Calculated properties

formula	symmetry	theory	remark	maximum zone-center phonon frequency (no LO-TO splitting) [cm⁻¹]
AgIn3P2Se2	P-4m2	MACE-MPA-0 (machine-learned potential)	without LO-TO splitting	312